DFT results

At the RPBE level, S substituting for Al at the RuAl(110)/Ti-terminated TiN(111) coincidence interface (one solute atom per 1.64 nm², matched at 13:21 surface cells, rotated by 11.3°, TiN strained by 1.7% and -1.2%) (remark: the same calculation in r2SCAN missed its lab check; an idealized interface, with no sites tried inside the TiN; the conductor would break within itself first) shows a Δ(2γ_int) per solute atom in the Rice-Wang model, solute on the RuAl fracture surface (negative = embrittling) of -0.26 eV.
According to PBEsol, Mo solute atom at the Σ9 (114) symmetric tilt grain boundary about the [1-10] axis in body-centred cubic W (one solute atom per 0.85 nm²) (remark: only its sign in r2SCAN was checked against measurements) has a Rice-Wang embrittlement energy per solute atom, signed negative for embrittlers and positive for cohesion enhancers, solute not redistributed after cleavage of -0.09 eV.
According to r²SCAN, Co at the Σ5 (001) twist grain boundary in fcc Rh (one solute atom per 0.72 nm²) (remark: only its sign was checked against measurements) has a Rice-Wang strengthening energy per solute atom (positive = strengthening, negative = embrittling), solute in its most stable site on either fracture surface of -0.04 eV and a work of separation with solute minus that without, per area (solute at the most stable site of either fracture surface) of -0.01 J/m^2.
According to PBEsol, Cl substituting for Al at the Σ9 (221)[1-10] symmetric tilt grain boundary in CsCl-type NiAl (one solute atom per 0.74 nm²) (remark: not checked against measurements; the cut leaves faces that lie above the crystal's plain ones) has a Rice-Wang strengthening energy per solute atom (positive = strengthening, negative = embrittling), solute in its most stable site on either fracture surface of -3.67 eV.
At the r²SCAN level, In solute at the Σ7(21-30)[0001] STGB in hcp Ru (one solute atom per 0.61 nm²) (remark: only its sign was checked against measurements; the host has moments that may be an artifact) shows a Rice-Wang strengthening energy per solute atom (positive = strengthening, negative = embrittling), solute in its most stable site on either fracture surface of -1.03 eV and a work of separation with solute minus that without, per area (solute at the most stable site of either fracture surface) of -0.27 J/m^2.
At the PBEsol level, the bcc Mo Σ11 (332)[1-10] symmetric tilt grain boundary containing Ta (one solute atom per 0.93 nm²) (remark: only its sign in r2SCAN was checked against measurements) shows a Rice-Wang strengthening energy per solute atom (positive = strengthening, negative = embrittling), solute in its most stable site on either fracture surface of 0.11 eV.
At the PBEsol level, manganese impurity at the CSL Σ5 (310)[001] symmetric tilt boundary in fcc iridium (one solute atom per 0.94 nm²) (remark: only its sign in r2SCAN was checked against measurements) shows a Rice-Wang strengthening energy per solute atom (positive = strengthening, negative = embrittling), solute in its most stable site on either fracture surface of -0.60 eV.
According to RPBE, interstitial H at the Σ11 (113)[1-10] symmetric tilt grain boundary in L12 Al3Sc (one solute atom per 1.11 nm²) (remark: not checked against measurements) has a Rice-Wang strengthening energy per solute atom (positive = strengthening, negative = embrittling), solute in its most stable site on either fracture surface of -0.41 eV.